Computed values

delafossite LaCuO2 [R-3m, #166] by HSE06 → lattice thermal conductivity along a at 300 K by the Boltzmann equation in HSE06 14.33 W/(m K), lattice thermal conductivity along b at 300 K by the Boltzmann equation in HSE06 14.33 W/(m K), lattice thermal conductivity along c at 300 K by the Boltzmann equation in HSE06 24.25 W/(m K), free path beyond which half of the heat is carried at 300 K by the Boltzmann equation in HSE06 167.3 nm, mean lattice thermal conductivity with one isotope of each element at 300 K by the Boltzmann equation in HSE06 17.71 W/(m K), share of the heat-carrying phonons' scattering that is by four-phonon collisions at 300 K by the Boltzmann equation in HSE06 12.0 %
chalcopyrite silver gallium selenide, temperature: 300 by Boltzmann equation in PET-MAD, on a structure that the potential relaxed and DFT didn't → share of the lattice thermal conductivity that is tunnelling between modes at 300 K by the Boltzmann equation in a learned potential 12.80 %, share of the heat-carrying phonons' scattering that is by four-phonon collisions at 300 K by the Boltzmann equation in a learned potential 26.6 %, free path beyond which half of the heat is carried at 300 K by the Boltzmann equation in a learned potential 10.2 nm, lattice thermal conductivity along a at 300 K by the Boltzmann equation in a learned potential 0.99 W/(m K), lattice thermal conductivity along b at 300 K by the Boltzmann equation in a learned potential 0.99 W/(m K), lattice thermal conductivity along c at 300 K by the Boltzmann equation in a learned potential 0.81 W/(m K); vs experiment: thermal conductivity 1.1 W/(m K) (single crystal, in the basal plane), thermal conductivity 1 W/(m K) (single crystal, along c)
Cd4MnTe5 [I-4, #82] by r2SCAN → formation energy -0.57 eV/atom
Hf2ZrGaC(150) surface [Cmcm, #63] by r2SCAN → surface energy 2.14 J/m2